We ran r²SCAN+rVV10 on a carbon adatom on silver (110) (remark: the adatom is metastable, as it's lower once it enters or rearranges the surface) and found that its closest Ag separation at the energetically most favourable adsorption site is 2.17 angstrom, its adatom height at the lowest-energy site, relative to the outermost atom of the clean surface is 0.50 angstrom, its QTAIM (Bader) charge at the minimum-energy site is -0.70 e and its size of the adatom's Hirshfeld spin moment at its lowest-energy binding site is 0.00 μB.

We ran harmonic transition-state theory on r²SCAN+rVV10//rev-vdW-DF2 on HCHO* dissociation to HCO* and H* on the Ru(0001) surface with 1.9 preadsorbed EtCp ligands per nm² (cell cross-section 1.59 nm^2) (remark: the same calculation in rev-vdW-DF2 missed its lab check on clean surfaces' barriers) and found that its log10 of the forward rate constant in s⁻¹ at 200 °C is 12.6, its log10 of the forward rate constant in s⁻¹ at 300 °C is 12.7 and its log10 of the forward rate constant in s⁻¹ at 400 °C is 12.8.

When the reaction Mo(N(CH3)2)4* → Mo(N(CH3)2)3* + N(CH3)2* on Mo(110) precovered with 11.4 Si per nm² (1.75 nm² cell) is calculated with optB88-vdW//rev-vdW-DF2 (remark: the same calculation in rev-vdW-DF2 missed its lab check on clean surfaces' barriers; includes a transfer of charge that depends on the cell, and is probably overstated; the surface itself rearranges; DFT didn't follow the whole path), the activation energy (Ea) relative to the adsorbed reactant state is 0.35 eV.

When Br replacing S (Br_{S}) in B1 lead sulphide (each chemical potential set to the energy per atom of the pure element) is calculated with rev-vdW-DF2 with HSE06 band edges (remark: not checked against measurements), the formation energy with the Fermi level at midgap is -0.06 eV and the most stable charge state with the Fermi level at midgap is 1 e.

We ran DFT-PBEsol on the Pd_4 cluster supported on bare rutile TiO2(110) (most stable structure located, not reacted with the substrate) (remark: the same calculation in r2SCAN+rVV10 missed its lab check; depends on the slab's thickness) and found that its average adatom–adatom binding energy per atom of the cluster, isolated-adatom reference (positive = attractive) is 0.95 eV, its energy required to detach a single atom from the cluster onto the bare surface as an isolated adatom is 1.73 eV, its formation energy per atom relative to the bulk metal is 1.64 eV, its E_bind per atom, free-atom reference (positive = stable) is 2.81 eV and its fragmentation energy into adsorbed clusters of 2 and 2 atoms is 2.09 eV.

When the product complex of the gas-phase ligand exchange Al(CH3CH(CH3)O)(CH3)2 + GeH4 → AlH(CH3)2 + GeH3OCH(CH3)2 (calculated as a singlet) is calculated with ωB97X-D3(BJ), the Al–O distance (bond broken in the reaction) is 1.94 angstrom, the Mayer bond order of the Al–O bond broken in the reaction is 0.46, the Ge–H distance (bond broken in the reaction) is 2.57 angstrom, the Mayer bond order of the Ge–H bond broken in the reaction is 0.11, the distance between the Al and H atoms that become bonded in the reaction is 1.63 angstrom and the Mayer bond order (MBO) of the Al–H bond created during the reaction is 0.83.

We ran r²SCAN ΔSCF on Al replacing Ga complexed with Cd replacing Ga (Al_{Ga}–Cd_{Ga}) in α-gallium(III) nitride (charge -1, atom: N with 1 Al at 1.84 Å, 2 Ga at 1.90 to 1.91 Å and 1 Cd at 2.19 Å, 1.8 Å from the defect) (remark: such values missed their lab check) and found that its N 1s core-level binding energy shift from the defect-free crystal is -1.14 eV, its N 1s initial-state CLS vs. defect-free bulk is -1.23 eV and its final-state contribution to the N 1s core-level shift relative to the perfect crystal is 0.09 eV.

We ran rev-vdW-DF2//r²SCAN+rVV10 on GeO2(110) (rutile, initially clean) + 3.7 HF(ads) per nm² (1.07 nm^2 surface supercell) (remark: sensitive to the slab's thickness) and found that its vacuum-level shift ΔE_vac from the unmodified surface, with the slab-interior potential as reference is -0.19 eV.